DFT results

compound, space group, case, functional, remark, result
Si–O bond cleavage in Si(OSiH₃)(OH)₂-OSiH₃ (a cluster model of SiO₂) by OH⁻ in aqueous solution, -, "explicit solvation by 3 further H2O, 1 mol dm⁻³ etchant, by an associative mechanism", DLPNO-CCSD(T)/CBS//B3LYP-D4 plus ωB97M-V/SMD solvation, this method missed its lab check, Gibbs free energy barrier at 25 °C (largest rise from the reactants or any preceding minimum) 58.4 kJ mol⁻¹; base-10 logarithm of the per-bond Eyring rate in s⁻¹ at 25 °C and an etchant concentration of 1 mol L⁻¹ 2.6
vacuum-separated ZrO₂ (011) slab containing 8 cation planes and constructed from the non-centrosymmetric orthorhombic structure (space group Pca2_1), -, "uncapped clean surfaces, c-axis polar, sides named for the polarization inherited from the bulk on cutting", PBEsol on r²SCAN+rVV10 geometries, "not checked against measurements; the film left that phase as it relaxed, and what it became depends on the search", slab energy in excess of the bulk crystal divided by the total area of both surfaces 1.186 J/m2; energy difference E − Em (m: bulk monoclinic P21/c phase) 402.4 meV per cation; vacuum level offset ΔE_vac (positive polar face minus negative polar face) 0.00 eV
a-Ga₂O₃:O_i, -, "peroxide configuration when the defect charge is 0, one O coordinated to Ga at 1.93 and 1.96 Å, the other to Ga at 2.03 and 2.12 Å, Fermi energy at the conduction band edge, relative to ½O₂", DFT (r2SCAN), "a learned potential made the glass; not checked against measurements, and a related check on crystals missed; one site in one model", formation energy in charge state 0 1.16 eV; formation energy in charge state -2 -1.98 eV
amorphous InGaZnO_x (In/Ga/Zn molar ratio 5/1/3), -, "O atom (bonded to 3 In and 1 Zn at 2.02 to 2.22 Å), defect-free, melt-quenched sample 2", DFT (r2SCAN), such values missed their lab check; a learned potential made the glass, ¹⁷O quadrupolar coupling constant C_Q 2.78 MHz; quadrupole asymmetry parameter η 0.37
Rh, "Fm3̄m, No. 225", "free-standing (111) slab, 0.66 nm thick,, 3-layer slab at 300 K, current in the [12̄1] direction", RPBE on rescaled r²SCAN geometries, not checked against measurements, ballistic conductance per unit width for a Fermi level shift of -0.2 eV 18.0 G₀/nm; ballistic conductance per unit width for a Fermi level shift of -0.1 eV 18.0 G₀/nm; ballistic conductance per unit width for a Fermi level shift of +0.1 eV 16.5 G₀/nm; ballistic conductance per unit width for a Fermi level shift of +0.2 eV 17.1 G₀/nm
Al at the coincidence interface of Ru(0001) with N-terminated TiN(111), -, "one solute atom per 1.01 nm², matched at 16:13 surface cells, rotated by 13.9°, TiN strained by 0.3% and 0.3%", DFT (r2SCAN), "not checked against measurements; an idealized interface, with no sites tried inside the TiN", "E_seg,FS (solute, bulk Ru substitutional site to Ru fracture surface, negative if bound) -1.00 eV"
4H-SiC, P63mc, "O on C's site next to a vacancy of C, in the lowest form on its migration path", DFT (r2SCAN), a rival form or path lies close; not checked against measurements, relaxation volume ΔV_rel of the 0 charge state -1.3 Å3
Si2 Ti1, "Fddd, No. 70", "free-standing (001) slab, 0.21 nm thick,, 1 monolayer, setting with a shortest and c longest", RPBE on rescaled r²SCAN geometries, -, highest atom-resolved magnetic moment 1.31 μB; minimum atomic magnetic moment m_min (negative when opposite to the largest moment) 0.01 μB; signed sum of atomic magnetic moments in the 3-atom cell 1.33 μB
cubic CdS, "F4̄3m, No. 216", Cd-site Ti (TiCd), hybrid DFT (HSE06), this method missed its lab check, most positive stable charge state 2 e; lowest stable charge state 0.00 e
2×1-reconstructed Si(100) slab with both atoms of every dimer singly H-terminated, -, "surface Si atom (bonded to 3 Si, and to Ir of the adsorbate; 0.2 Å above the adsorbate-free surface's top heavy atom) beside the adsorbed product of the step Si-H* + Ir(acac)3 → Si-Ir(acac)2* + Hacac, coverage 0.85 × 10¹⁴ cm⁻²", r²SCAN on r²SCAN+rVV10 geometries, the product may have lower forms, "Bader effective charge of silicon in the ground state 0.70 e; net Bader charge of the core-ionized silicon atom, core-hole charge included -0.78 e"
transition state of the gas-phase abstraction Ru(cymene)(tmm) + H → Ru(cyclo[C(CH(CH2)(CH3))CHCHC(CH3)CHCH])(tmm) + H2, -, "doublet path; cymene: p-cymene, tmm: trimethylenemethane", ωB97X-D3(BJ), -, breaking C–H bond length 1.40 angstrom; C–H Mayer BO (bond being broken) 0.43; H–H distance of the bond being formed 0.92 angstrom; Mayer bond order of the forming H-H bond 0.56
a-In-Ga-O (cation ratio In:Ga = 3:1), -, "In atom (bonded to 5 O; 3.76 Å from the defect) at an O vacancy holding one H (charge +1; as H on metal; the missing O was bonded to 3 In and 1 Ga; nearest metals In at 2.0 Å, In at 2.2 Å, In at 2.3 Å, Ga at 2.9 Å and In at 3.7 Å)", LAK on r²SCAN geometries, "such values missed their lab check, which had only other elements; a learned potential made the glass", quadrupole coupling constant C_Q of ¹¹⁵In 340 MHz